{"formula": "a-InGaZnO4 at a low density of 4.75 g/cm³", "case": "O atom (bonded to 1 In and 2 Ga; 3.75 Å from the defect) at interstitial H (charge +1; as a hydroxyl; nearest metals Zn at 2.5 Å, In at 2.6 Å, Zn at 2.6 Å, In at 2.8 Å and In at 3.0 Å)", "xc": "r2SCAN", "remark": "such values missed their lab check; a learned potential made the glass", "oxygen-17 quadrupolar coupling C_Q [MHz]": 4.37, "electric field gradient asymmetry parameter": 0.23}
{"formula": "single Sn adatom on freestanding graphene with a six-atom vacancy where one complete ring is removed", "case": "in its adsorbed configuration", "xc": "r²SCAN+rVV10", "remark": "this method missed its lab check", "d_⊥ from the sheet mid-plane [Å]": 0.01}
{"formula": "Ni2Si", "sg": "No. 62", "case": "missing Ni atom (V_Ni)", "xc": "PBEsol", "remark": "the same calculation in r2SCAN missed its lab check on diffusion in compounds", "a-axis diffusion barrier [eV]": 1.38, "diffusion activation energy Q along the a axis, defect formation plus migration, stoichiometric composition at 300 °C [eV]": 2.28, "E_m along b [eV]": 1.04, "activation energy Q for diffusion ∥ b, defect formation energy plus migration barrier, stoichiometric compound at 300 °C [eV]": 1.93, "E_m along c [eV]": 1.12, "defect formation energy plus migration barrier along the c axis, stoichiometric crystal at 300 °C [eV]": 2.02}
{"formula": "fluorinated α-Al2O3(0001) (15.3 bridging F nm⁻²) after exchange of 2.2 O nm⁻² for 2 F apiece", "case": "1.37 nm² supercell", "xc": "r²SCAN+rVV10", "remark": "a rebuilt layer, which a real surface needn't reach", "average Bader charge, before surface modification, on surface Al atoms that receive 1 added F [e]": 2.60, "q_Al from Bader analysis, averaged over surface Al with 1 bonded added F, after modification [e]": 2.61, "average length of intact back bonds to F and O before modification, for surface Al that bonds to 1 added F [Å]": 1.895, "⟨d⟩ after modification (intact back bonds to F and O, surface Al with 1 added F) [Å]": 1.879}
{"formula": "MgAg2In", "sg": "No. 225", "xc": "r²SCAN + Boltzmann transport with electron-phonon scattering", "remark": "this method missed its lab check on Hall coefficients for a constant mean free path; the lattice has imaginary phonons at 295 K in one or more functionals", "ordinary Hall coefficient for ω_cτ ≪ 1 at 295 K (R_H < 0 for electrons) [×10⁻¹⁰ m³/C]": 1.43, "phonon-limited μ_H(295 K) [cm2/V·s]": 24}
{"formula": "Ru(0001), with a quarter layer of O in hcp hollows (2×2)", "case": "N atom (in C6H18N3Ti; bonded to 2 C and Ti; one of 2 alike) of the adsorbed product of the step Ti(NMe2)4 → Ti(NMe2)3* + NMe2*, coverage 0.99 per nm²", "xc": "r²SCAN on r²SCAN+rVV10 geometries", "remark": "the product may have lower forms; the hole is probably overscreened in this small cell", "net Bader charge of the core-ionized nitrogen atom, core-hole charge included [e]": -1.18, "extra electrons in the adsorbate's Bader volumes with the core hole relative to the ground state (overestimate of charge transfer)": 0.67}
{"formula": "H-elimination step SiHN(C(CH3)(NCH3))(CH3)(ad) → SiN(C(CH3)(NCH3))(CH3)(ad) + H(ad) on Cu(111)", "xc": "RPBE//rev-vdW-DF2", "remark": "not checked against measurements", "reaction energy for separately adsorbed reactants and products [eV]": -0.20}
{"formula": "gas-phase oxidative addition of H2 to MoCl4 to form MoH2Cl4", "xc": "ωB97X-D3(BJ)", "transition-state entropy at 298 K and 1 bar (relative to the separated reactants, singlet path) [J/(mol K)]": -126.2, "zero-point contribution to the transition-state enthalpy (relative to the separated reactants, singlet path) [kJ/mol]": 18.1}